DFT results

AsF4 (P1) by HSE06+D3(BJ) → computed electronic band gap 6.57 eV
Ge2C3 (C2/m) by HSE12 → computed electronic band gap 1.52 eV
CuPdLa2Ge2 (P-6m2), +2.4% strain applied along the [1-100] axis by r2SCAN → computed electronic band gap 0.00 eV
ceria (CeO2) (Fm-3m), +1.5% strain along [001], no Poisson relaxation by M05 → computed electronic band gap 4.35 eV; vs expt.: unstrained CeO2 (Fm-3m): band gap = 3.19 eV
AgCaI2Br (C2) by evGW0@r²SCAN → computed electronic band gap 4.36 eV
rock-salt PbSe (Fm-3m), +3.6% shear strain between [001] and [110] by r2SCAN → computed electronic band gap 0.42 eV; vs expt.: unstrained PbSe (NaCl type, Fm-3m): band gap = 0.26 eV (at L)
W2AlC2 (Immm) by HSE12s+SOC → computed electronic band gap 0.00 eV
Ca3N2 (P-3m1), -1.2% (10-10) biaxial strain by evGW@r²SCAN → computed electronic band gap 3.12 eV; vs expt.: unstrained Ca3N2 (α, anti-bixbyite, Ia-3): band gap = 1.55 eV
BaSb2O4 (R-3m) by LDA → computed electronic band gap 2.12 eV
Sc2Si2Se7 (C2/m) by DD-RSH-CAM → computed electronic band gap 1.32 eV
TaTiGe (Fmmm) by HSE06 → computed electronic band gap 0.00 eV
ordered In0.25Ga0.75As0.25Sb0.75 (R3m) by HSE12 → computed electronic band gap 0.00 eV
infinite-layer FeCaO2 (P4/mmm) by r²SCAN+rVV10 → computed electronic band gap 0.00 eV
Au3Mo (Pmmn) by PBEsol+SOC → computed electronic band gap 0.00 eV
ordered Sn0.25Si0.75 (P2/m) by r²SCAN+rVV10 → computed electronic band gap 0.23 eV
CdZr4Sc (Cmmm), lattice parameters set to ScZr4In values by HSE06 → computed electronic band gap 0.00 eV
Sn2Ge2S2TeSe (Pm) by DD-RSH-CAM+SOC → computed electronic band gap 1.08 eV
Cd2SeS (P3m1), 2 + 2 superlattice by HISS → computed electronic band gap 2.06 eV
ZrLi4S4 (I-42m) by HSE06 → computed electronic band gap 3.92 eV
GeTiO4 (Cc), -1% (100) biaxial strain by HSE06 → computed electronic band gap 6.22 eV
ZrBaF6 (Fm-3m) by TASK → computed electronic band gap 8.90 eV
SnSiC (Imm2) by r²SCAN+D3(BJ) → computed electronic band gap 0.00 eV
Ba2ZnGe (Fm-3m), on the lattice of Ba2ZnSn by MS2 → computed electronic band gap 0.00 eV
InPtSc (P-62m) by HISS+SOC → computed electronic band gap 0.00 eV